Calculated properties

| crystal | symmetry | system | functional | calculated energy band gap [eV] |
|---|---|---|---|---|
| cubic ordered Zn0.75Cd0.25F2 | Pm-3m | - | HSE06@PBE | 5.1 |
| trigonal ordered MoSe0.5Te1.5 | P3m1 | +1% (0001) biaxial strain | DFT-HSE06 | 0.9 |
| trigonal Ge2O5Sc2 | P-3m1 | - | GW (G0W0@PBE) | 1.4 |
| Ba2AlSbO6 | P4/mmm | - | HSEsol | 1.4 |